DFT results

formula, space group, case, method, remark, result
rutile tin dioxide, "P4_2/mnm, tetragonal", "Nb_Sn center, charge +1, no free-carrier scattering, 1e20 defects/cm³, averaged over directions", PBEsol (partly with r2SCAN force constants) + T-matrix and Boltzmann transport, the same calculation in r2SCAN missed its lab check on dopants that give free carriers; the defect's scattering is probably a little low; the change in the bonds probably reaches beyond the atoms calculated, κ_ph at room temperature for a 20 nm phonon-boundary scattering length 9.86 W/m·K; κ_ph at room temperature for a 100 nm phonon-boundary scattering length 17.8 W/m·K; κ_ph at room temperature for a 1000 nm phonon-boundary scattering length 27.0 W/m·K
4H-silicon carbide, -, "Au_Si center, 4H polytype, hexagonal (h) Si site, neutral, 3 unpaired electrons, 1e20 defects/cm³, averaged over directions", r2SCAN + T-matrix and Boltzmann transport, this method missed its lab check; leaves out scattering by the defect's spin or reorientation, "κ_L (300 K, defect mass perturbation only) 137 W/m·K; κ_lat at room temperature with the defect modeled as a pure force-constant perturbation 258 W/m·K"
B3 aluminum phosphide, -, "B_P center, charge -2, no free-carrier scattering, 1e20 defects/cm³", HSE06 (partly with r2SCAN force constants) + T-matrix and Boltzmann transport, the same calculation in r2SCAN missed its lab check on dopants that give free carriers; the defect's scattering is probably a little low, κ_lat at room temperature with the defect modeled as a pure force-constant perturbation 88.7 W/m·K
ZnInGaO4, R3m, "Nb on Zn's site, ordered model, charge +3, no free-carrier scattering, 1e20 defects/cm³, averaged over directions", r2SCAN + T-matrix and Boltzmann transport, "this method missed its lab check on dopants that give free carriers; the defect's scattering is probably a little low; the real, disordered material conducts heat much less well", κ_lat at room temperature with the defect modeled as a pure force-constant perturbation 17.8 W/m·K
α-alumina, "R-3c, rhombohedral", "C_O center, charge +4, C relaxed off the site, like an interstitial beside a vacancy, no free-carrier scattering, 1e20 defects/cm³, averaged over directions", PBEsol (partly with r2SCAN force constants) + T-matrix and Boltzmann transport, the same calculation in r2SCAN missed its lab check on dopants that give free carriers, "κ_L (300 K, defect mass perturbation only) 36.3 W/m·K"
cubic BAs, F-43m, "C on B's site, neutral, 1 unpaired electron", HSE06 (partly with r2SCAN force constants) + T-matrix and Boltzmann transport, "the same calculation in r2SCAN missed its lab check; leaves out scattering by the defect's spin or reorientation; rough, as its electronic state depends on the k-points; the force constants are rough", lattice heat conductivity for 1 × 10¹⁷ defects per cubic centimetre at room temperature 1610 W/m·K; lattice thermal conductivity (LTC) with 1 × 10^18 defects/cm^3 at room temperature 1480 W/m·K; κ_lat(300 K) at a defect concentration of 1×10¹⁹ cm⁻³ 864 W/m·K; lattice thermal conductivity at room temperature for a defect concentration of 1 × 10²⁰ cm⁻³ 257 W/m·K; κ_lat(300 K) at a defect concentration of 1×10²¹ cm⁻³ 89.1 W/m·K
diamond cubic Si, Fd-3m, "interstitial Cu, charge +1, no free-carrier scattering, 1e20 defects/cm³", HSE06 (partly with r2SCAN force constants) + T-matrix and Boltzmann transport, the same calculation in r2SCAN missed its lab check on dopants that give free carriers, κ_lat at room temperature with defect-induced IFC changes alone (defect mass set to zero) 137 W/m·K
diamond (carbon), -, "Ba_C center, neutral, 1e20 defects/cm³", HSE06 (partly with r2SCAN force constants) + T-matrix and Boltzmann transport, "the same calculation in r2SCAN missed its lab check; from a small supercell, whose images affect the defect strongly", "κ_L (300 K, defect mass perturbation only) 549 W/m·K; κ_lat at room temperature with the defect modeled as a pure force-constant perturbation 871 W/m·K"
zinc-blende gallium phosphide, -, "As_P center, neutral, 1e20 defects/cm³", r2SCAN + T-matrix and Boltzmann transport, this method missed its lab check, "κ_L (300 K, defect mass perturbation only) 72.0 W/m·K; κ_lat at room temperature with the defect modeled as a pure force-constant perturbation 101 W/m·K"
α-germanium, -, "Cu_Ge center, charge -3, no free-carrier scattering, 1e20 defects/cm³", HSE06 (partly with r2SCAN force constants) + T-matrix and Boltzmann transport, "the same calculation in r2SCAN missed its lab check on dopants that give free carriers; from a small supercell, whose images affect the defect strongly", "κ_L (300 K, defect mass perturbation only) 66.1 W/m·K; κ_lat at room temperature with the defect modeled as a pure force-constant perturbation 40.4 W/m·K"
zinc-blende gallium arsenide, -, "S_As center, charge +1, no free-carrier scattering", PBEsol (partly with r2SCAN force constants) + T-matrix and Boltzmann transport, the same calculation in r2SCAN missed its lab check on dopants that give free carriers; the defect's scattering is probably a little low, lattice heat conductivity for 1 × 10¹⁷ defects per cubic centimetre at room temperature 35.9 W/m·K; lattice thermal conductivity (LTC) with 1 × 10^18 defects/cm^3 at room temperature 35.9 W/m·K; κ_lat(300 K) at a defect concentration of 1×10¹⁹ cm⁻³ 35.3 W/m·K; lattice thermal conductivity at room temperature for a defect concentration of 1 × 10²⁰ cm⁻³ 31.2 W/m·K; κ_lat(300 K) at a defect concentration of 1×10²¹ cm⁻³ 18.8 W/m·K
cubic boron nitride, -, "Mg_i center, charge +2, no free-carrier scattering, 1e20 defects/cm³", r2SCAN + T-matrix and Boltzmann transport, this method missed its lab check on dopants that give free carriers; the defect's scattering is probably a little low, κ_ph at room temperature for a 20 nm phonon-boundary scattering length 48.3 W/m·K; κ_ph at room temperature for a 100 nm phonon-boundary scattering length 99.5 W/m·K; κ_ph at room temperature for a 1000 nm phonon-boundary scattering length 163 W/m·K
beta-silicon nitride, -, "S_N center, 2c (on the threefold axis) N site, charge +1, no free-carrier scattering, 1e20 defects/cm³, averaged over directions", HSE06 (partly with r2SCAN force constants) + T-matrix and Boltzmann transport, the same calculation in r2SCAN missed its lab check on dopants that give free carriers; the defect's scattering is probably a little low; this method makes the pure crystal's conductivity far too high, κ_ph at room temperature for a 20 nm phonon-boundary scattering length 19.9 W/m·K; κ_ph at room temperature for a 100 nm phonon-boundary scattering length 42.1 W/m·K; κ_ph at room temperature for a 1000 nm phonon-boundary scattering length 79.9 W/m·K
zinc-blende BP, F-43m, "Sb on B's site, neutral, 1e20 defects/cm³", PBEsol (partly with r2SCAN force constants) + T-matrix and Boltzmann transport, "the same calculation in r2SCAN missed its lab check; rough, as its electronic state depends on the k-points", κ_ph at room temperature for a 20 nm phonon-boundary scattering length 25.5 W/m·K; κ_ph at room temperature for a 100 nm phonon-boundary scattering length 55.0 W/m·K; κ_ph at room temperature for a 1000 nm phonon-boundary scattering length 87.4 W/m·K
cubic cadmium telluride, -, -, HSE06 (partly with r2SCAN force constants) + Boltzmann transport (3- and 4-phonon scattering), "well above measurements, though those samples conduct poorly", lattice thermal conductivity κ_pure at room temperature (no phonon-isotope scattering) 6.75 W/m·K
zincite (zinc oxide), -, "As_O center, neutral, 1 unpaired electron, 1e20 defects/cm³, averaged over directions", PBEsol (partly with r2SCAN force constants) + T-matrix and Boltzmann transport, the same calculation in r2SCAN missed its lab check; leaves out scattering by the defect's spin or reorientation; sensitive to a small gap between the defect's levels, κ_ph at room temperature for a 20 nm phonon-boundary scattering length 7.87 W/m·K; κ_ph at room temperature for a 100 nm phonon-boundary scattering length 12.7 W/m·K; κ_ph at room temperature for a 1000 nm phonon-boundary scattering length 17.5 W/m·K
α-gallium oxide, -, "P_O center, charge -1, no free-carrier scattering, 1e20 defects/cm³, averaged over directions", PBEsol (partly with r2SCAN force constants) + T-matrix and Boltzmann transport, the same calculation in r2SCAN missed its lab check on dopants that give free carriers; the defect's scattering is probably a little low, κ_lat at room temperature with the defect modeled as a pure force-constant perturbation 12.1 W/m·K
magnesium oxide (MgO), "Fm-3m, cubic", "Rh_Mg center, charge +1, no free-carrier scattering, 1e20 defects/cm³", HSE06 (partly with r2SCAN force constants) + T-matrix and Boltzmann transport, the same calculation in r2SCAN missed its lab check on dopants that give free carriers; the defect's scattering is probably a little low, κ_ph at room temperature for a 20 nm phonon-boundary scattering length 17.3 W/m·K; κ_ph at room temperature for a 100 nm phonon-boundary scattering length 26.5 W/m·K; κ_ph at room temperature for a 1000 nm phonon-boundary scattering length 34.9 W/m·K
wurtzite GaN, P63mc, "Zr on Ga's site, charge +1, no free-carrier scattering, 1e20 defects/cm³, averaged over directions", PBEsol (partly with r2SCAN force constants) + T-matrix and Boltzmann transport, "the same calculation in r2SCAN missed its lab check on dopants that give free carriers; from a small supercell, whose images affect the defect strongly", "κ_L (300 K, defect mass perturbation only) 198 W/m·K"
zinc-blende GeSi, F-43m, "Hf on Si's site, ordered model, neutral", PBEsol (partly with r2SCAN force constants) + T-matrix and Boltzmann transport, "the same calculation in r2SCAN missed its lab check; from a small supercell, whose images affect the defect strongly; the real, disordered material conducts heat much less well", lattice heat conductivity for 1 × 10¹⁷ defects per cubic centimetre at room temperature 107 W/m·K; lattice thermal conductivity (LTC) with 1 × 10^18 defects/cm^3 at room temperature 94.3 W/m·K; κ_lat(300 K) at a defect concentration of 1×10¹⁹ cm⁻³ 61.4 W/m·K; lattice thermal conductivity at room temperature for a defect concentration of 1 × 10²⁰ cm⁻³ 27.8 W/m·K
monoclinic hafnium oxide, "P2_1/c, monoclinic", "Y_Hf center, charge -1, no free-carrier scattering, 1e20 defects/cm³, averaged over directions", r2SCAN + T-matrix and Boltzmann transport, this method missed its lab check on dopants that give free carriers; the defect's scattering is probably a little low; the host's anharmonic force constants fit less well than usual, κ_ph at room temperature for a 20 nm phonon-boundary scattering length 5.09 W/m·K; κ_ph at room temperature for a 100 nm phonon-boundary scattering length 7.88 W/m·K; κ_ph at room temperature for a 1000 nm phonon-boundary scattering length 10.9 W/m·K
wurtzite aluminum nitride, -, "B_Al center, neutral, 1e20 defects/cm³", r2SCAN + T-matrix and Boltzmann transport, this method missed its lab check, "κ_L (⊥ c, 300 K) 268 W/m·K; c-axis lattice thermal conductivity κ_L at room temperature 246 W/m·K"
w-indium nitride, -, "P_In center, charge +2, no free-carrier scattering, 1e20 defects/cm³, averaged over directions", PBEsol (partly with r2SCAN force constants) + T-matrix and Boltzmann transport, the same calculation in r2SCAN missed its lab check on dopants that give free carriers; the host's gap nearly or wholly closes in this functional, "κ_L (300 K, defect mass perturbation only) 69.7 W/m·K"
bixbyite In2O3, Ia-3, "Ag on In's site, C2-symmetric In site, neutral", r2SCAN + T-matrix and Boltzmann transport, this method missed its lab check; the change in the bonds probably reaches beyond the atoms calculated, lattice heat conductivity for 1 × 10¹⁷ defects per cubic centimetre at room temperature 13.4 W/m·K; lattice thermal conductivity (LTC) with 1 × 10^18 defects/cm^3 at room temperature 13.4 W/m·K; κ_lat(300 K) at a defect concentration of 1×10¹⁹ cm⁻³ 13.4 W/m·K; lattice thermal conductivity at room temperature for a defect concentration of 1 × 10²⁰ cm⁻³ 12.7 W/m·K; κ_lat(300 K) at a defect concentration of 1×10²¹ cm⁻³ 9.65 W/m·K